DFT results

gas-phase dissociative electron attachment e⁻ + Te2 → Te⁻ + Te, parent molecule: ditellurium
functional: r²SCAN-D4//ωB97X-D3(BJ)
remark: not checked against measurements
thermochemical threshold energy at 0 K: 0.68 eV

the gas-phase dissociative ionization e⁻ + In(OAc) → In⁺ + OAc + 2 e⁻
functional: r²SCAN-D4//ωB97X-D3(BJ)
remark: not checked against measurements
thermochemical threshold energy at 0 K: 10.01 eV

RhH(CO)3⁻ formation from gaseous RhH(CO)4 by electron-induced dipolar dissociation with loss of CO⁺
functional: B2GP-PLYP-D3(BJ)//ωB97X-D3(BJ)
remark: not checked against measurements
thermochemical threshold energy at 0 K: 13.59 eV

the gas-phase dissociative electron attachment e⁻ + Hf(MeCp)(NMe2)2 → Hf(MeCp)(NMe2)⁻ + NMe2
functional: PBE0-D3(BJ)//ωB97X-D3(BJ)
remark: not checked against measurements
thermochemical threshold energy at 0 K: 3.57 eV

process CF3NO(g) + e⁻ → CF2NO(g) + F⁺(g) + 2e⁻, parent molecule: trifluoronitrosomethane
functional: r²SCAN-D4//ωB97X-D3(BJ)
thermochemical threshold energy at 0 K: 21.49 eV

the gas-phase dissociative electron attachment e⁻ + SiPhF3 → SiPhF2 + F⁻
functional: PBE0-D3(BJ)//ωB97X-D3(BJ)
remark: not checked against measurements
thermochemical threshold energy at 0 K: 3.50 eV

dissociative electron capture by gaseous BH2I to give BHI⁻ and atomic hydrogen
functional: B2GP-PLYP-D3(BJ)//ωB97X-D3(BJ)
remark: not checked against measurements
thermochemical threshold energy at 0 K: 3.32 eV

process RhH2F(g) + e⁻ → RhH2(g) + F⁺(g) + 2e⁻
functional: r²SCAN-D4//ωB97X-D3(BJ)
remark: not checked against measurements; a species has a lower, rearranged form
thermochemical threshold energy at 0 K: 21.33 eV

gas-phase dissociative electron attachment e⁻ + Hmmp → mmp⁻ + H, parent molecule: 1-methoxy-2-methyl-2-propanol, mmp: 1-methoxy-2-methyl-2-propoxyl radical
functional: PBE0-D3(BJ)//ωB97X-D3(BJ)
remark: not checked against measurements
thermochemical threshold energy at 0 K: 2.52 eV

Fe(CO)4 + H⁻ channel of DEA to gaseous FeH(CO)4
functional: PBE0-D3(BJ)//ωB97X-D3(BJ)
remark: not checked against measurements; the double hybrid and the other functionals disagree; a ground state's spin is unsure
thermochemical threshold energy at 0 K: 1.88 eV

gas-phase ion-pair dissociation e⁻ + SnHBr2 → SnBr2⁺ + H⁻ + e⁻
functional: ωB97M-V//ωB97X-D3(BJ)
remark: not checked against measurements
thermochemical threshold energy at 0 K: 9.84 eV

gas-phase dissociative ionization e⁻ + Zr(NMe2)(OH) → Zr(NMe2) + OH⁺ + 2 e⁻
functional: ωB97M-V//ωB97X-D3(BJ)
remark: not checked against measurements; a ground state's spin is unsure; spin-contaminated
thermochemical threshold energy at 0 K: 18.41 eV

the gas-phase dissociative electron attachment e⁻ + SeH(NMe2) → SeH⁻ + NMe2
functional: B2GP-PLYP-D3(BJ)//ωB97X-D3(BJ)
remark: not checked against measurements
thermochemical threshold energy at 0 K: -0.06 eV

gas-phase dissociative electron attachment e⁻ + Si(O)Me2 → Si(O)Me⁻ + CH3
functional: PBE0-D3(BJ)//ωB97X-D3(BJ)
remark: not checked against measurements
thermochemical threshold energy at 0 K: 1.78 eV

Si(CF3)Cl2 + Cl⁻ channel of DEA to gaseous Si(CF3)Cl3
functional: r²SCAN-D4//ωB97X-D3(BJ)
remark: not checked against measurements
thermochemical threshold energy at 0 K: 1.04 eV

gas-phase electron-impact dissociative ionization PbH + e⁻ → Pb⁺ + H + 2e⁻
functional: ωB97M-V//ωB97X-D3(BJ)
remark: not checked against measurements
thermochemical threshold energy at 0 K: 8.90 eV

gas-phase electron–GaOBr collision process yielding the GaO⁺ fragment ion, a neutral Br atom and 2 free electrons
functional: r²SCAN-D4//ωB97X-D3(BJ)
remark: not checked against measurements
thermochemical threshold energy at 0 K: 13.15 eV

the gas-phase dissociative ionization e⁻ + ZnCl(OtBu) → Zn(OtBu)⁺ + Cl + 2 e⁻
functional: B2GP-PLYP-D3(BJ)//ωB97X-D3(BJ)
remark: not checked against measurements
thermochemical threshold energy at 0 K: 12.42 eV

the gas-phase ion-pair formation e⁻ + Zr(NEt2)2 → Zr(NEt2)⁻ + NEt2⁺ (rearranged) + e⁻
functional: ωB97M-V//ωB97X-D3(BJ)
remark: not checked against measurements; a ground state's spin is unsure; spin-contaminated
thermochemical threshold energy at 0 K: 8.43 eV

gas-phase DEA channel AgCl(NH3) + e⁻ → AgCl⁻ + NH3
functional: CCSD(T)//ωB97X-D3(BJ)
remark: not checked against measurements
thermochemical threshold energy at 0 K: -0.24 eV

gas-phase ion-pair formation e⁻ + P(OMe)3 → P(OMe)2⁺ + OCH3⁻ + e⁻
functional: r²SCAN-D4//ωB97X-D3(BJ)
remark: not checked against measurements
thermochemical threshold energy at 0 K: 8.82 eV

gas-phase ion-pair formation e⁻ + SnMe(OMe) → Sn(OMe)⁺ + CH3⁻ + e⁻
functional: B2GP-PLYP-D3(BJ)//ωB97X-D3(BJ)
remark: not checked against measurements
thermochemical threshold energy at 0 K: 8.82 eV

the gas-phase dissociative electron attachment e⁻ + ZrCl4(NCMe) → ZrCl3(NCMe) + Cl⁻, NCMe: acetonitrile
functional: PBE0-D3(BJ)//ωB97X-D3(BJ)
remark: not checked against measurements
thermochemical threshold energy at 0 K: 1.06 eV

OH⁻ formation from gaseous Ti(OH)4 by electron-induced ion-pair dissociation, leaving Ti(OH)3⁺
functional: B2GP-PLYP-D3(BJ)//ωB97X-D3(BJ)
remark: not checked against measurements
thermochemical threshold energy at 0 K: 10.07 eV